Calculated properties

Within r2SCAN, a (11-20)-oriented surface of IrCo₃Ni₂ intermetallic (P3m1) (t_film = 5.1 Å) is found to have a workfunction of 4.5 eV.
Within PBEsol, a (0 0 1)-oriented surface of vanadium trioxide (V₂O₃) (C2/m) (t_film = 12.9 Å) (remark: doubtful) is found to have a workfunction of 3.8 eV. Experimentally, V2O3 (R-3c) has a work function of 4.9 eV (average for clean surface).